MoTa₃ (Immm, #71) | r²SCAN | average Ta Bader charge 0.22 e | average Mo Bader charge -0.66 e
GaIrMg (I4mm, #107) | r²SCAN | average Mg Bader charge 1.61 e | average Ir Bader charge -1.67 e | average Ga Bader charge 0.06 e